* MgMn2FeO4 [Pc, monoclinic]: r2SCAN+U net spin moment 0.00 Bohr magnetons per atom
* Cs3NiAlO5 [Cmcm]: r2SCAN+U net spin moment 0.00 Bohr magnetons per atom
* Al(OH)3 [R3c, rhombohedral]: DFT-r2SCAN net spin moment 0.00 Bohr magnetons per atom
* TaMnNi2 [I-4m2, tetragonal]: DFT-PBE net spin moment 0.77 Bohr magnetons per atom
* PbCoF8 [R-3]: DFT-r2SCAN net spin moment 0.00 Bohr magnetons per atom
* Pd5Au2Hg [I4/mmm]: DFT-PBE net spin moment 0.00 Bohr magnetons per atom
* CsRbPtAs2 [Cmcm]: r2SCAN+rVV10 net spin moment 0.00 Bohr magnetons per atom
* NiSeO4 [Cmcm, orthorhombic]: r2SCAN+U net spin moment 0.00 Bohr magnetons per atom
* ScBe4C2N [P-3m1, trigonal]: DFT-r2SCAN net spin moment 0.00 Bohr magnetons per atom
* CsH4IF4 [I-42m, tetragonal]: DFT-PBE net spin moment 0.00 Bohr magnetons per atom
* SrO [Pm, monoclinic]: DFT-r2SCAN net spin moment 0.00 Bohr magnetons per atom
* SrPr2Sc2O7 [I4/mmm, tetragonal]: DFT-r2SCAN (remark: 4f moments left out) net spin moment 0.00 Bohr magnetons per atom
* Rb2Mn3Se4 [Cm]: DFT-r2SCAN net spin moment 0.00 Bohr magnetons per atom
* NaLuHf2O6 [R3, rhombohedral]: r2SCAN+rVV10 net spin moment 0.00 Bohr magnetons per atom
* PtTeI8 [C2]: optB86b-vdW net spin moment 0.00 Bohr magnetons per atom
* Ba2FeTaO6 [Fm-3m]: DFT-r2SCAN net spin moment 0.00 Bohr magnetons per atom
* Tb2MgGe2 [P4/mbm]: DFT-PBE (remark: 4f moments left out) net spin moment 0.00 Bohr magnetons per atom
* SnRu2TeS2 [Pc]: DFT-PBE net spin moment 0.00 Bohr magnetons per atom
* RbMo3Se3 [P63/m, hexagonal]: DFT-r2SCAN net spin moment 0.00 Bohr magnetons per atom
* YAsO3 [Pnma, orthorhombic]: DFT-r2SCAN net spin moment 0.00 Bohr magnetons per atom
* BaSc(BO3)(CO3) [R3c, rhombohedral]: DFT-PBE net spin moment 0.00 Bohr magnetons per atom
* CrMnAs [F-43m, cubic]: DFT-r2SCAN net spin moment 0.00 Bohr magnetons per atom
* Zr8H9 [F-43m, cubic]: DFT-PBEsol net spin moment 0.00 Bohr magnetons per atom
* CsRbKP [P-3m1]: DFT-r2SCAN net spin moment 0.00 Bohr magnetons per atom
* TlAuS2 [Pmmm, orthorhombic]: DFT-r2SCAN net spin moment 0.00 Bohr magnetons per atom
* Ca3LaSb3 [R3c, rhombohedral]: r2SCAN+rVV10 net spin moment 0.00 Bohr magnetons per atom
* cubic ScN: DFT-PBE net spin moment 0.00 Bohr magnetons per atom
* Rb2CdSiS4 [I-42m, tetragonal]: HSEsol net spin moment 0.00 Bohr magnetons per atom
* 2-MnP4 [P-1]: r2SCAN+rVV10 net spin moment 0.00 Bohr magnetons per atom
* CaCu2S2 [I41/amd, tetragonal]: DFT-HSE06 net spin moment 0.00 Bohr magnetons per atom
* GaO [P63/mmc, hexagonal]: r2SCAN+rVV10 net spin moment 0.00 Bohr magnetons per atom
* TlMoCl6 [R-3, rhombohedral]: r2SCAN+U+rVV10 net spin moment 0.00 Bohr magnetons per atom